crystal	symmetry	case	theory	remark	surface energy γ [J m⁻²]
tetragonal Lu₂MoO₆ (101)	I4̄2m, no. 121	d_slab = 3.9 Å	DFT-HSE06	-	0.6
tetragonal BeCN₂ (100)	I4̄m2, no. 119	d_slab = 14.8 Å	r2SCAN+rVV10	-	0.7
rhombohedral Co₃Fe (112̄0)	R3̄m, no. 166	d_slab = 7.4 Å	DFT-HSE06	doubtful: it includes the strain energy of another functional's geometry	2.2
monoclinic C₂OTi₃ (010)	C2/m, no. 12	d_slab = 9.1 Å	HISS	doubtful: it includes the strain energy of another functional's geometry	2.7
SrIn2I4	C2/m	(100) surface, 12.2 Å film	r2SCAN+D4	-	0.1
Ta12Cr	R-3m	(10-11) surface, 13.8 Å film	DFT-PBEsol	-	2.6
Mg3In2Ga	Cmmm	(010) surface, 13.6 Å film	SevenNet-l3i5 (machine-learned potential)	-	0.5
tetragonal Fe₂NpSi₂ (100)	I4/mmm, no. 139	d_slab = 3.9 Å	N12	doubtful: it includes the strain energy of another functional's geometry	2.4
tetragonal Pd₄Te (001)	P4̄2₁c, no. 114	d_slab = 11.5 Å	PET-OMat-S (machine-learned potential)	-	0.9
rhombohedral CaIrLa₂ (112̄0)	R3̄m, no. 166	d_slab = 8.3 Å	DFT-r2SCAN	-	0.8
tetragonal AgMgSr₆ (100)	I4/mmm, no. 139	d_slab = 5.7 Å	MACE-MPA-0 (machine-learned potential)	-	0.3
Hf2VPt	P4/mmm	(110) surface, 4.6 Å film	vdW-DF2	doubtful: it includes the strain energy of another functional's geometry	1.5